Calculated properties

WC predicts that Na$_{2}$PdH$_{6}$(111) surface (space group Fm-3m) (16.7-Å-thick slab) has an ionization energy of 5.7 eV.
r2SCAN+D3(BJ) predicts that α-UO$_{3}$(10-10) surface (space group P-3m1) (16.3-Å-thick slab) has an ionization energy of 7.7 eV.
rev-vdW-DF2 gives the (100) surface of Na3Tl2Br5 (space group C2/m) (18.9 Å film) an ionization energy of 6.3 eV.
optB88-vdW gives LiNbWO$_{6}$(100) surface (space group P-42$_{1}$m) (4.7-Å-thick slab) an ionization energy of 7.8 eV.